Simulation summary

According to r2SCAN+rVV10, the (20-21) surface of Ni2SbAs [P-6m2] (no spin) has an E_surf of 1.08 J m⁻². According to r²SCAN, YMnNbO6 [Cm] has a min. optical phonon freq. (Γ point) of 121 cm^-1. At the r²SCAN level, Sr8Ni7H24 [P-3m1] shows a mass density of 4.80 g/cm3, a signed distance to the hull of all other phases (positive above) of 35 meV per atom, a cohesive energy Ec of 3.10 eV/atom and a DOS at the Fermi level of 0.20 per eV per atom. According to r²SCAN, Lu2Au3Al5 [Cmc2_1] has an average volume per atom of 18.4 Å3/atom. At the r²SCAN level, LiAg4 [I4/m] shows an average volume per atom of 16.8 Å3/atom. According to r²SCAN, LaMnB4 [Cmmm] has a K0 of 153 GPa. At the r²SCAN level, ordered ScSe0.5S0.5 [P-6m2] shows a K0 of 95 GPa. According to r²SCAN, Be2Si9S20 [P-42m] (temperature: 300) has a lattice contribution to the c-axis thermal conductivity at 300 K from Boltzmann transport theory at the r2SCAN level of 7.43 W/(m·K).